- Pb5S2Se3 (space group C2/m), (110) surface, 12.3 Å film: r²SCAN+rVV10 (remark: doubtful: it includes the strain energy of another functional's geometry) surface energy per unit area 0.52 J m⁻²
- α-quartz GeO2, (0001) surface, 9.6 Å film: LDA (remark: doubtful: it includes the strain energy of another functional's geometry) surface energy per unit area 0.52 J m⁻²
- B20 CoSi (space group P213), (001) surface, 8.8 Å film: PBE+D2 (remark: doubtful: it includes the strain energy of another functional's geometry) surface energy per unit area 2.60 J m⁻²
- CaZn2P2 (space group P-3m1), (11-20) surface, 8.0 Å film: PET-OMAD-S (machine-learned potential) surface energy per unit area 0.87 J m⁻²